Computed values

| crystal | space group | case | functional | remark | result |
|---|---|---|---|---|---|
| Sr3AsSb | Pmmn, no. 59 | - | DFT-PBEsol | - | hole mass (harmonic mean over directions) 0.807 m_e; shear modulus (Hill average) 20.76 GPa; Young's modulus (Hill average) 52.00 GPa; Poisson's ratio (Hill average) 0.253; longitudinal speed of sound in a polycrystal 3.767 km/s; transverse speed of sound in a polycrystal 2.167 km/s |
| Cu3SbTe4(1 0 0) surface | I-42m, no. 121 | 15.1 Å slab | DFT-PBEsol | - | work function 4.91 eV |
| MoAl | P4/nmm | (100) surface, 9.6 Å film | HSEsol | doubtful: it includes the strain energy of another functional's geometry | surface energy 2.95 J/m2 |
| Ca4Pt4SiGe3 | R3 | - | DFT (LDA) | doubtful: it includes the strain energy of another functional's geometry | energy of mixing from CaPtSi and CaPtGe in the P213 structure -3.603 meV/atom |